Compound, Symmetry, System, Theory, VBM depth below vacuum [eV]
Al1 Mg2 Na1 S4, I-42m, "(100) surface plane, film thickness 6.0 Å", r²SCAN, 6.0
Ge2 Se1 Sn1 Te2, Cm, "(010) surface plane, film thickness 8.3 Å", HSE, 4.7
Ag1 In1 S3 Ti1, Cmcm, "(010) surface plane, film thickness 15.1 Å", r²SCAN, 4.4
Ag2 Ge1 S4 Sr1, I222, "(001) surface plane, film thickness 3.8 Å", GGA-PBEsol, 5.7